DFT results

Si-terminated TaSi2(10-12) with subsurface interstitial H, weakest-bound H at 9.8 atoms/nm² (10/cell), most stable site at 2.15–4.3 Å depth, others still adsorbed; BEEF-vdW on rescaled rev-vdW-DF2 geometries (remark: the same calculation in rev-vdW-DF2 missed its lab check on pure metals; reference state: metastable, as a structure with another adatom moved lies lower); energy with respect to surface-adsorbed H 0.93 eV
H occupying an interstitial site under the (131) surface of TiSi2 in the C54 structure with mixed Si/Ti termination, axes a < b < c, the most weakly bound atom of an adsorbed layer of 9.5 H atoms/nm² (7 per cell), with the others left on the surface, most stable site up to 2.15 Å deep; RPBE on rescaled rev-vdW-DF2 geometries (remark: the same calculation in rev-vdW-DF2 missed its lab check on pure metals); energy with respect to surface-adsorbed H 0.74 eV